DFT results

- (1 1 0)-oriented Ca3ZrPd4 surface in P4/mmm, no. 123, t_film = 12.0 Å: vdW-DF3-opt1 (remark: doubtful: it includes the strain energy of another functional's geometry) surface energy per unit area 1.05 J/m²
- Mg3Se2Te in Cc, no. 9: DFT (LDA) (remark: doubtful) harmonic mean of the directional hole effective masses 0.883 m₀
- TiCu6Al6 in C2/m, neutral Cu vacancy (site 1 of 2), 26-atom cell, from the pure elements: MACE-MPA-0 (machine-learned potential) formation enthalpy 1.13 eV
- Bi2S2Te in R-3m, no. 166, free-standing 2D crystal, 3 ML: HISS+SOC CBM depth below vacuum 5.83 eV
- InGa2B2P5 in R3m, no. 160: DFT-r2SCAN volume 17.7 Å^3/atom
- Mg2Cd2HgTe5 in Imm2, (100) surface, 6.9 Å film: DFT-HSE06 computed minimum vertical band gap 2.456 eV
- BaSr2Zn, (110) film, about 8 Å thick (on the ordered crystal's own axes), with La for the outermost Ba: HSE12s+SOC computed bandgap 0.00 eV
- Cd7S6Se in R3m, As substituting for S (site 2 of 6), 1 in 18: DFT-PBEsol (remark: doubtful: it relaxed to a cell whose proportions differ from the given one's by over 8%) ΔE_sub 2.36 eV